With r²SCAN, we obtain for Se incorporated on the O sublattice (SeO) in monoclinic HfO2 (on the O site with 3 Hf neighbours at a mean 2.08 Å, net spin 1 μB at charge +1 and 0 μB at charge 0) (remark: it has rearranged away from the named sites; one charge is never the lowest (negative U); the host also self-traps holes; such barriers missed their lab check, and real ones can be far lower) a classical hole-capture energy barrier from the crossing of the configuration-coordinate curves, initial charge 0 of 0.06 eV and a Marcus barrier height for hole trapping at the defect with charge 0 of 0.02 eV.